With r2SCAN+rVV10, we obtain for monoclinic Ag2HgSiTeSe3 (No. 8) a formation energy per atom of -0.2 eV atom⁻¹. With HSE06, we obtain for CaZrN2 (I41/amd) a calculated smallest valence-to-conduction band separation at the same k-point of 0.94 eV and a calculated band gap including spin-orbit coupling of 0.92 eV. Calculations on Mg5AgGa2 (Pbam) with r²SCAN yield a magnetization M of 0.0 μB/atom. With r²SCAN, we obtain for the (100) cubic Mg7MnSc16O32 surface (No. 215) (remark: may be polar) a surface energy per unit area of 1.8 J/m2. With HSE06+D3, we obtain for monoclinic Bi3SbTe6 (No. 11) a calculated smallest valence-to-conduction band separation at the same k-point of 1.02 eV, a calculated band gap including spin-orbit coupling of 0.42 eV, a calculated density of 7.69 g/cc and an energy relative to competing phases of 56 meV atom⁻¹. With PBEsol, we obtain for orthorhombic Rh2Sn (No. 62) a modulus of rigidity of 62 GPa and a Young's modulus of elasticity of 169 GPa. With r²SCAN, we obtain for tetragonal BaMn2Sn2 (No. 139) a minimum swap energy ΔE_swap over pairs of unlike atoms of 1.97 eV. With r²SCAN, we obtain for the (10-1) surface of Ba24Sr11CrO36 (Pm) a surface energy per unit area of 0.4 J/m2. With r2SCAN+rVV10, we obtain for the (211) tetragonal CaLa2Te4 surface (No. 122) (remark: perhaps lowered by a distortion) a surface energy per unit area of 0.6 J/m2. Calculations on orthorhombic Pd2Sn (No. 62) with r²SCAN yield a calculated density of 10.92 g/cc, an energy relative to competing phases of -12 meV atom⁻¹, a cohesive energy E_c of 4.35 eV atom⁻¹ and a DOS(E_F) of 0.36 per eV per atom. In the lab, it shows a density of 11.08 g/cm³ (paolovite, calculated from cell, X-ray). With r2SCAN+rVV10, we obtain for the (11-20) rhombohedral Na3AuSe2 surface (No. 167) an ionisation energy of 3.9 eV. With r2SCAN+rVV10, we obtain for orthorhombic YMg2Pt (No. 63) a magnetization M of 0.0 μB/atom. Calculations on Pb on Ta's site in HfTaN3 (Pnma) with a hydrogen-like model (on r2SCAN's band mass) (remark: a hydrogen-like estimate) yield an acceptor ionization energy of 0.00 eV and a depth ΔE of the deepest defect level from the closer of E_c and E_v of 0.00 eV. Calculations on the (001) tetragonal CaZr2Ir2 surface (No. 139) with RPBE yield a H adsorption energy (RPBE) of -0.541 eV. Calculations on hexagonal dimolybdenum nitride (No. 194) with r²SCAN yield a calculated density of 9.48 g/cc, an energy relative to competing phases of 19 meV atom⁻¹, a cohesive energy E_c of 5.69 eV atom⁻¹ and a DOS(E_F) of 0.80 per eV per atom. In the lab, Mo2N (cubic, Fm-3m) shows a density of 9.46 g/cm³ (298 K). Calculations on rhombohedral Ti4C3P (No. 166) with r²SCAN yield an atomic volume of 11 Å³ per atom.